DFT results

* Bi5SbTe8Se, sheet: DFT (r2SCAN) mixing enthalpy ΔH_mix with respect to Bi5SbTe9 and Bi5SbSe9 in the same 2D structure 6.233 meV/atom